Calculated properties

formula & theory & remark & electron barrier [eV] & hole barrier [eV] \\
\hline
MoSi2N4 monolayer/tantalum nitride (110) interface & r2SCAN+rVV10 with HSE06 band edges & this method failed a lab check: a barrier's change between two contacts, against spectra & -0.0146 & 2.39 \\
niobium(110) on a tantalum pentoxide (110) substrate, coincidence cell 3 & r2SCAN+rVV10 with HSE06 band edges & this method failed a lab check: a barrier's change between two metals on one substrate & 0.430 & 4.26 \\